Simulation summary

AmFr2I6Li (Fm-3m)
functional: r2SCAN+rVV10
mean Bader effective charge Q_B of Fr: 0.85 e
mean Bader effective charge Q_B of Li: 0.91 e
mean Bader effective charge Q_B of Am: 1.70 e
mean Bader effective charge Q_B of I: -0.72 e